Calculated properties

Q: What does DFT-HSE06 give for a (10-11)-oriented surface of Be2MgN2 in P-3m1 (9.1 Å film)?
A: The E_vac − E_CBM is 0.96 eV.

Q: What does PET-OMat-S (machine-learned potential) give for CaNa2Br4 in C2/m?
A: The Debye temperature ΘD from the average sound velocity is 146.2 K.

Task: estimate the DFT-r2SCAN result for ruthenium substituting for silicon (RuSi) in Co3Si in P6_3/mmc (1 in 6).
Answer: substitution energy 1.99 eV

Q: What does DFT-PBEsol give for a neutral vacancy on the phosphorus sublattice (VP) (site 3 of 6) in AlB7P6As2 in P3m1 (48-atom cell, from the pure elements)?
A: The formation enthalpy is 5.66 eV.

Task: estimate the DFT-PBEsol result for a (110)-oriented surface of In3Se2S2 in C2/m (7.4 Å film).
Answer: calculated energy band gap 0.00 eV

Task: estimate the MS-B86bl result for a (110)-oriented surface of RhLiNa2H6 in Fm-3m (10.2 Å film).
Answer: valence band maximum below the vacuum level 5.51 eV

Task: estimate the DFT-PBEsol result for the (110) surface of TiPdNiSn in F-43m (8.8 Å film).
Answer: electronic density of states near the Fermi level (within about 0.2 eV) 0.885 states/eV per atom

Q: What does r2SCAN+SOC give for a neutral vacancy on the scandium sublattice (VSc) (next to 1 Rh, 3 Sc and 12 Zn) in Zn8RhSc3 in Cm (36-atom cell)?
A: The electronic density of states near the Fermi level (within about 0.4 eV) is 0.454 states/eV per atom.

Task: estimate the DFT-HSE06 result for a (100) thin film of SnAgPd4 (about 8 Å thick (on the ordered crystal's own axes)) (remark: doubtful).
Answer: WF 4.43 eV

Q: What does DFT-PBEsol give for germanium substituting for aluminum (GeAl) in Al4Au8Ca in C2/m (1 in 8)?
A: The substitution energy is 1.18 eV.

Task: estimate the optB88-vdW result for rhenium substituting for silicon (ReSi) (site 2 of 2) in Pd2Si in P31m (1 in 9).
Answer: electronic density of states near the Fermi level (within about 0.4 eV) 0.336 states/eV per atom

Task: estimate the SevenNet-l3i5 (machine-learned potential) result for a neutral vacancy on the boron sublattice (VB) in NiCo3Fe4B4 in Amm2 (36-atom cell, from the pure elements).
Answer: formation enthalpy 1.43 eV